First-principles data

Task: estimate the HSE06 result for Bi₆SeO₁₂ (space group R-3).
Answer: computed smallest valence-to-conduction band separation at the same k-point 3.17 eV and computed band-gap energy (incl. SOC) 2.80 eV